First-principles data

Ca4Sn3GeN8 [R-3m], neutral N vacancy (next to 3 Ca, 1 Ge and 2 Sn), 32-atom cell
functional: DFT (PBEsol)
calculated maximum bandgap in the neighbourhood of the Fermi energy: 0.415 eV
calculated energy separation between the highest filled and lowest empty states: 0.000 eV

monoclinic Sn2Pb3S3Te2 [Cm], substitutional P impurity at the S site (next to 5 Pb and 1 Sn), 1 in every 9 substituted
functional: r2SCAN+rVV10
remark: doubtful
substitutional energy: 1.53 eV